Relaxed structures from a DFT study of the reaction GeH4(g) → GeH3* + H* (dissociative adsorption; GeH3 goes to the Al adatom and H to the N rest atom) at an adatom and the nearest rest atom (bare Al and bare N) on clean AlN(000-1)-2×2 with Al adatoms

They can include metastable forms and reference structures, such as a clean host or a free molecule. Learned potentials proposed many of the starting structures, and made any amorphous part.

A slab (Al51GeH22N51), relaxed in r2SCAN+rVV10 with the first 45 atoms held:
125
Lattice="10.7519 0 0 -5.3759 9.3114 0 0 0 27.5" pbc="T T F"
H 0.842 0.057 6
H 2.317 0.795 6
H 7.594 2.252 6
H 6.218 3.161 6
H 7.692 3.899 6
H 2.218 5.356 6
H 0.842 6.265 6
H 2.317 7.003 6
H -3.158 8.459 6
N 1.792 0 6.337
N 7.168 3.104 6.337
N 1.792 6.208 6.337
H 7.168 0 6.707
H -0.896 1.552 6.707
H 4.48 1.552 6.707
H 1.792 3.104 6.707
H -0.896 4.656 6.707
H 4.48 4.656 6.707
H -3.584 6.208 6.707
H -0.896 7.76 6.707
H 4.48 7.76 6.707
Al 1.792 0 8.287
Al 7.168 0 8.287
Al -0.896 1.552 8.287
Al 4.48 1.552 8.287
Al 1.792 3.104 8.287
Al 7.168 3.104 8.287
Al -0.896 4.656 8.287
Al 4.48 4.656 8.287
Al -3.584 6.208 8.287
Al 1.792 6.208 8.287
Al -0.896 7.76 8.287
Al 4.48 7.76 8.287
N 3.584 0 8.875
N 8.96 0 8.875
N 0.896 1.552 8.875
N 6.272 1.552 8.875
N -1.792 3.104 8.875
N 3.584 3.104 8.875
N 0.896 4.656 8.875
N 6.272 4.656 8.875
N -1.792 6.208 8.875
N 3.584 6.208 8.875
N -4.48 7.76 8.875
N 0.896 7.76 8.875
Al 8.961 0 10.759
Al 0.897 1.551 10.751
Al 6.279 1.553 10.758
Al -1.793 3.103 10.768
Al 3.581 3.11 10.751
Al 0.897 4.659 10.771
Al 6.272 4.654 10.751
Al -1.792 6.206 10.759
Al 3.581 6.208 10.771
Al -4.479 7.76 10.768
Al 0.898 7.757 10.752
Al -1.796 9.306 10.757
N 4.481 1.549 11.332
N 1.79 0.01 11.385
N -0.883 1.552 11.381
N 1.787 3.092 11.381
N 7.16 3.111 11.385
N -0.897 4.654 11.362
N 4.493 4.654 11.382
N 1.785 6.22 11.387
N 7.161 6.196 11.382
N -0.884 7.763 11.383
N 4.481 7.759 11.362
N 1.782 9.303 11.383
Al 4.477 1.557 13.18
Al -0.888 4.656 13.241
Al 4.476 7.753 13.24
Al 1.777 0.018 13.268
Al -0.882 1.549 13.269
Al 1.777 3.088 13.27
Al 7.159 3.125 13.269
Al 4.501 4.661 13.271
Al 1.787 6.216 13.28
Al 7.163 6.194 13.269
Al -0.871 7.758 13.268
Al 1.78 9.288 13.268
N 3.594 0.018 13.823
N 8.948 0.007 13.819
N 6.251 1.552 13.823
N 3.593 3.086 13.81
N 8.952 3.095 13.819
N 0.905 4.652 13.819
N -1.792 6.221 13.819
N 3.582 6.198 13.818
N -4.469 7.762 13.818
N 0.893 1.547 14.018
N 6.278 4.655 14.02
N 0.894 7.762 14.028
Al 3.58 3.109 15.648
Al 3.605 0.044 15.652
Al 6.223 1.555 15.653
Al -1.728 3.203 15.675
Al 0.832 4.657 15.699
Al -1.73 6.108 15.676
Al 3.614 6.264 15.699
Al 6.154 7.753 15.675
Al 3.639 9.208 15.676
Al 0.901 1.578 16.017
Al 6.246 4.664 16.019
Al 0.922 7.714 16.031
N -0.879 4.656 16.227
N 4.471 7.745 16.227
N 4.469 1.57 16.261
N 7.219 0.115 16.442
N 9.733 1.549 16.428
N 7.225 2.989 16.438
N 1.86 3.207 16.416
N 4.355 4.648 16.413
N 1.864 6.083 16.437
N -3.52 6.312 16.43
N -1.022 7.773 16.442
N -3.513 9.205 16.437
H 4.439 1.622 17.282
Al 8.086 1.552 17.264
Al -2.7 7.741 17.264
Al 2.704 4.63 17.459
H 2.462 5.11 19.137
Ge 3.251 3.718 19.777
H 1.982 3.542 20.661
H 4.045 4.712 20.672

A slab (Al51GeH22N51), relaxed in r2SCAN+rVV10 with the first 45 atoms held:
125
Lattice="10.7519 0 0 -5.3759 9.3114 0 0 0 27.5" pbc="T T F"
H 0.842 0.057 6
H 2.317 0.795 6
H 7.594 2.252 6
H 6.218 3.161 6
H 7.692 3.899 6
H 2.218 5.356 6
H 0.842 6.265 6
H 2.317 7.003 6
H -3.158 8.459 6
N 1.792 0 6.337
N 7.168 3.104 6.337
N 1.792 6.208 6.337
H 7.168 0 6.707
H -0.896 1.552 6.707
H 4.48 1.552 6.707
H 1.792 3.104 6.707
H -0.896 4.656 6.707
H 4.48 4.656 6.707
H -3.584 6.208 6.707
H -0.896 7.76 6.707
H 4.48 7.76 6.707
Al 1.792 0 8.287
Al 7.168 0 8.287
Al -0.896 1.552 8.287
Al 4.48 1.552 8.287
Al 1.792 3.104 8.287
Al 7.168 3.104 8.287
Al -0.896 4.656 8.287
Al 4.48 4.656 8.287
Al -3.584 6.208 8.287
Al 1.792 6.208 8.287
Al -0.896 7.76 8.287
Al 4.48 7.76 8.287
N 3.584 0 8.875
N 8.96 0 8.875
N 0.896 1.552 8.875
N 6.272 1.552 8.875
N -1.792 3.104 8.875
N 3.584 3.104 8.875
N 0.896 4.656 8.875
N 6.272 4.656 8.875
N -1.792 6.208 8.875
N 3.584 6.208 8.875
N -4.48 7.76 8.875
N 0.896 7.76 8.875
Al 8.959 0.001 10.757
Al 0.897 1.55 10.751
Al 6.275 1.553 10.765
Al 3.583 3.105 10.757
Al 8.957 3.103 10.766
Al 0.898 4.657 10.766
Al 6.273 4.654 10.751
Al -1.792 6.209 10.757
Al 3.582 6.207 10.766
Al -4.477 7.761 10.766
Al 0.897 7.758 10.751
Al -1.794 9.309 10.765
N 1.787 0.011 11.385
N 4.481 1.549 11.352
N -0.883 1.553 11.381
N 1.784 3.093 11.38
N 7.161 3.113 11.385
N -0.896 4.654 11.356
N 4.493 4.657 11.38
N 1.785 6.219 11.384
N 7.161 6.197 11.381
N -0.883 7.761 11.384
N 4.481 7.759 11.355
N 1.784 9.301 11.384
Al 4.48 1.552 13.22
Al -0.894 4.656 13.227
Al 4.479 7.758 13.226
Al 1.784 0.014 13.271
Al -0.88 1.551 13.267
Al 1.783 3.091 13.266
Al 7.159 3.118 13.271
Al 4.496 4.657 13.266
Al 1.784 6.221 13.27
Al 7.161 6.193 13.268
Al -0.878 7.76 13.271
Al 1.783 9.296 13.271
N 8.956 0.004 13.818
N 6.274 1.551 13.823
N 3.584 3.105 13.806
N 8.957 3.099 13.818
N 0.901 4.656 13.817
N -1.794 6.213 13.818
N 3.581 6.204 13.816
N -4.475 7.76 13.818
N -1.793 9.31 13.823
N 0.895 1.551 14.02
N 6.274 4.656 14.019
N 0.897 7.758 14.028
Al 3.642 0.103 15.678
Al 6.154 1.553 15.678
Al 3.632 3.021 15.659
Al -1.734 3.204 15.673
Al 0.799 4.652 15.676
Al -1.732 6.109 15.672
Al 3.636 6.29 15.676
Al 6.156 7.759 15.673
Al 3.64 9.21 15.672
Al 0.901 1.564 16.002
Al 6.259 4.658 16.002
Al 0.903 7.748 16.016
N -0.889 4.656 16.247
N 4.476 7.753 16.247
N 4.472 1.565 16.264
N 7.227 0.107 16.434
N 9.734 1.551 16.427
N 7.227 2.998 16.435
N 1.858 3.21 16.421
N 4.355 4.653 16.42
N 1.858 6.093 16.446
N -3.522 6.313 16.427
N -1.018 7.762 16.434
N -3.522 9.207 16.434
Al 8.068 1.551 17.237
Al -2.69 7.756 17.237
Al 2.694 4.646 17.281
H 5.077 3.003 19.045
H 2.844 1.759 19.123
H 2.925 4.236 19.099
Ge 3.678 2.923 19.602
H 3.61 3.131 21.113

A slab (Al51GeH22N51), relaxed in r2SCAN+rVV10 with the first 45 atoms held:
125
Lattice="10.7519 0 0 -5.3759 9.3114 0 0 0 27.5" pbc="T T F"
H 0.842 0.057 6
H 2.317 0.795 6
H 7.594 2.252 6
H 6.218 3.161 6
H 7.692 3.899 6
H 2.218 5.356 6
H 0.842 6.265 6
H 2.317 7.003 6
H -3.158 8.459 6
N 1.792 0 6.337
N 7.168 3.104 6.337
N 1.792 6.208 6.337
H 7.168 0 6.707
H -0.896 1.552 6.707
H 4.48 1.552 6.707
H 1.792 3.104 6.707
H -0.896 4.656 6.707
H 4.48 4.656 6.707
H -3.584 6.208 6.707
H -0.896 7.76 6.707
H 4.48 7.76 6.707
Al 1.792 0 8.287
Al 7.168 0 8.287
Al -0.896 1.552 8.287
Al 4.48 1.552 8.287
Al 1.792 3.104 8.287
Al 7.168 3.104 8.287
Al -0.896 4.656 8.287
Al 4.48 4.656 8.287
Al -3.584 6.208 8.287
Al 1.792 6.208 8.287
Al -0.896 7.76 8.287
Al 4.48 7.76 8.287
N 3.584 0 8.875
N 8.96 0 8.875
N 0.896 1.552 8.875
N 6.272 1.552 8.875
N -1.792 3.104 8.875
N 3.584 3.104 8.875
N 0.896 4.656 8.875
N 6.272 4.656 8.875
N -1.792 6.208 8.875
N 3.584 6.208 8.875
N -4.48 7.76 8.875
N 0.896 7.76 8.875
Al 8.961 0 10.759
Al 0.897 1.551 10.752
Al 6.279 1.553 10.758
Al -1.792 3.103 10.768
Al 3.581 3.11 10.751
Al 0.898 4.658 10.771
Al 6.272 4.654 10.752
Al -1.792 6.206 10.759
Al 3.581 6.207 10.771
Al -4.479 7.76 10.768
Al 0.898 7.757 10.752
Al -1.796 9.306 10.757
N 4.481 1.55 11.333
N 1.79 0.01 11.385
N -0.883 1.552 11.382
N 1.787 3.092 11.383
N 7.16 3.111 11.385
N -0.896 4.654 11.363
N 4.493 4.654 11.383
N 1.785 6.22 11.388
N 7.161 6.196 11.382
N -0.884 7.764 11.382
N 4.481 7.759 11.363
N 1.783 9.303 11.382
Al 4.476 1.559 13.181
Al -0.887 4.656 13.242
Al 4.475 7.752 13.241
Al 1.776 0.019 13.268
Al -0.882 1.549 13.269
Al 1.779 3.088 13.273
Al 7.16 3.127 13.268
Al 4.501 4.659 13.272
Al 1.787 6.215 13.282
Al 7.163 6.194 13.269
Al -0.871 7.759 13.266
Al 1.78 9.289 13.266
N 3.593 0.019 13.821
N 8.948 0.006 13.819
N 6.251 1.553 13.821
N 3.594 3.086 13.818
N 8.951 3.095 13.819
N 0.906 4.651 13.821
N -1.792 6.221 13.819
N 3.583 6.196 13.821
N -4.468 7.762 13.819
N 0.893 1.546 14.019
N 6.279 4.656 14.019
N 0.893 7.764 14.024
Al 3.603 0.043 15.649
Al 6.225 1.557 15.648
Al 3.575 3.119 15.661
Al -1.728 3.204 15.675
Al 0.835 4.655 15.703
Al -1.729 6.107 15.675
Al 3.615 6.26 15.703
Al 6.153 7.753 15.675
Al 3.639 9.207 15.675
Al 0.902 1.582 16.018
Al 6.243 4.666 16.019
Al 0.92 7.718 16.024
N -0.878 4.656 16.228
N 4.47 7.744 16.228
N 4.47 1.57 16.261
N 7.217 0.117 16.44
N 9.733 1.548 16.428
N 7.224 2.989 16.439
N 1.863 3.206 16.425
N 4.357 4.645 16.426
N 1.858 6.093 16.431
N -3.52 6.312 16.429
N -1.022 7.776 16.441
N -3.513 9.206 16.439
H 4.461 1.586 17.281
Al 8.087 1.552 17.262
Al -2.7 7.74 17.262
Al 2.679 4.672 17.494
Ge 2.778 4.503 19.929
H 3.543 3.242 20.371
H 1.419 4.393 20.63
H 3.504 5.657 20.631

A slab (Al51GeH22N51), relaxed in r2SCAN+rVV10 with the first 45 atoms held:
125
Lattice="10.7519 0 0 -5.3759 9.3114 0 0 0 27.5" pbc="T T F"
H 0.842 0.057 6
H 2.317 0.795 6
H 7.594 2.252 6
H 6.218 3.161 6
H 7.692 3.899 6
H 2.218 5.356 6
H 0.842 6.265 6
H 2.317 7.003 6
H -3.158 8.459 6
N 1.792 0 6.337
N 7.168 3.104 6.337
N 1.792 6.208 6.337
H 7.168 0 6.707
H -0.896 1.552 6.707
H 4.48 1.552 6.707
H 1.792 3.104 6.707
H -0.896 4.656 6.707
H 4.48 4.656 6.707
H -3.584 6.208 6.707
H -0.896 7.76 6.707
H 4.48 7.76 6.707
Al 1.792 0 8.287
Al 7.168 0 8.287
Al -0.896 1.552 8.287
Al 4.48 1.552 8.287
Al 1.792 3.104 8.287
Al 7.168 3.104 8.287
Al -0.896 4.656 8.287
Al 4.48 4.656 8.287
Al -3.584 6.208 8.287
Al 1.792 6.208 8.287
Al -0.896 7.76 8.287
Al 4.48 7.76 8.287
N 3.584 0 8.875
N 8.96 0 8.875
N 0.896 1.552 8.875
N 6.272 1.552 8.875
N -1.792 3.104 8.875
N 3.584 3.104 8.875
N 0.896 4.656 8.875
N 6.272 4.656 8.875
N -1.792 6.208 8.875
N 3.584 6.208 8.875
N -4.48 7.76 8.875
N 0.896 7.76 8.875
Al 8.961 0 10.759
Al 0.897 1.551 10.751
Al 6.279 1.553 10.757
Al -1.793 3.103 10.768
Al 3.581 3.11 10.751
Al 0.898 4.658 10.771
Al 6.272 4.654 10.751
Al -1.792 6.206 10.759
Al 3.581 6.207 10.771
Al -4.479 7.76 10.768
Al 0.898 7.757 10.752
Al -1.796 9.306 10.757
N 4.481 1.55 11.333
N 1.789 0.01 11.385
N -0.883 1.552 11.382
N 1.787 3.092 11.383
N 7.16 3.111 11.385
N -0.897 4.654 11.362
N 4.493 4.654 11.383
N 1.785 6.22 11.388
N 7.161 6.196 11.381
N -0.884 7.764 11.382
N 4.481 7.759 11.362
N 1.783 9.303 11.382
Al 4.476 1.559 13.181
Al -0.888 4.656 13.241
Al 4.475 7.752 13.241
Al 1.776 0.019 13.268
Al -0.882 1.549 13.269
Al 1.779 3.088 13.272
Al 7.16 3.127 13.267
Al 4.501 4.659 13.272
Al 1.787 6.216 13.282
Al 7.163 6.194 13.269
Al -0.871 7.759 13.265
Al 1.78 9.289 13.265
N 3.593 0.019 13.82
N 8.948 0.006 13.818
N 6.251 1.553 13.82
N 3.594 3.086 13.817
N 8.951 3.095 13.819
N 0.906 4.651 13.821
N -1.792 6.221 13.818
N 3.583 6.196 13.821
N -4.469 7.762 13.819
N 0.892 1.546 14.019
N 6.279 4.656 14.018
N 0.893 7.764 14.023
Al 3.603 0.043 15.648
Al 6.225 1.557 15.648
Al 3.575 3.119 15.661
Al -1.727 3.204 15.675
Al 0.835 4.655 15.701
Al -1.729 6.107 15.674
Al 3.615 6.26 15.702
Al 6.152 7.754 15.675
Al 3.639 9.206 15.674
Al 0.901 1.582 16.018
Al 6.243 4.666 16.019
Al 0.92 7.718 16.023
N -0.878 4.656 16.227
N 4.47 7.744 16.228
N 4.47 1.57 16.26
N 7.217 0.117 16.44
N 9.733 1.548 16.427
N 7.224 2.99 16.438
N 1.863 3.206 16.424
N 4.357 4.646 16.425
N 1.857 6.094 16.43
N -3.52 6.312 16.428
N -1.023 7.775 16.44
N -3.513 9.206 16.438
H 4.461 1.585 17.28
Al 8.087 1.552 17.261
Al -2.7 7.74 17.261
Al 2.677 4.672 17.492
Ge 2.743 4.521 19.93
H 3.539 3.293 20.408
H 1.366 4.37 20.591
H 3.405 5.711 20.636
